First-principles data

Within ωB97X-D3(BJ), gaseous SiClBr2I (name: dibromochloroiodosilane) is found to have a Si–Cl separation of 2.025 Å, a center-to-ligand Si-Br separation of 2.184 Å, a Si–I separation of 2.389 Å, a Br–Si–Br angle of 109 °, an angle Br-Si-Cl of 109 ° and an angle Br-Si-I of 110 °.

V(La) in A-type La2O3 (net spin 1 μB at charge 0 and 0 μB at charge -1, in a metastable form at charge -1) was studied in HISS (remark: the same atoms are lower as another defect; this method missed its lab check), where its E(0/-1) - E_VBM equals 1.59 eV and its E_CBM - E(0/-1) equals 4.30 eV.